Computed values

Compound & Symmetry & Case & Method & Remark & Result \\
\hline
Al4Co3 (11-20) & R3m, rhombohedral & 4.1 Å slab & r²SCAN & - & density of states N(E) averaged over approximately E_F ± 0.2 eV 0.505 states/eV per atom; spin polarization around the Fermi energy -15.43 %; highest spin magnetic moment among all atomic sites 1.958 μB \\
IrRb4O4 & I4/m, tetragonal & neutral vacant O site, relative to the pure elements, supercell of 36 atoms & SevenNet-0 (machine-learned potential) & not the ground state & formation energy E_f 2.73 eV \\
Mn3Zr3Ge2Si (10-10) & P-62m, hexagonal & 17.0 Å slab & HSEsol & doubtful: it includes the strain energy of another functional's geometry & surface energy 2.46 J/m^2 \\
SiSn & Pnnm, orthorhombic & - & HSEsol & - & calculated energy gap 0.98 eV \\
Au4Ag & C2/m & - & r²SCAN & - & volume per atom 17.5 Å3/atom \\
RbSr2BiO5 & Immm & (100) surface, 8.5 Å film & HSE & - & EA 2.35 eV \\
LiKBr2 & Cmcm, orthorhombic & - & mBEEF & - & electron effective mass 0.42 m_e \\
ZnPd2Ti & I4/mmm, tetragonal & substitutional Nb impurity at the Ti site, 1 out of 8 & r²SCAN & - & substitutional energy 1.27 eV \\